amorphous InGaZnO4 (cooled at 3 K/ps), In atom (bonded to 4 O; to 5 O without the defect; 2.48 Å from the defect) at an O vacancy (charge +2; the missing O was bonded to 2 In, 1 Ga and 1 Zn; nearest metals In at 2.4 Å, In at 2.5 Å, Zn at 2.5 Å, Ga at 2.9 Å and Ga at 3.4 Å)
functional: r2SCAN
remark: not checked against measurements; a learned potential made the glass; without the cell's charged background, about 0.2 eV higher per unit of positive charge; with the core hole its sign may differ
In 1s binding energy shift in the initial-state approximation, relative to the In mean in the pristine film: 0.37 eV
initial-state contribution to the In 1s binding energy shift, referenced to the same atom with no defect present: 0.35 eV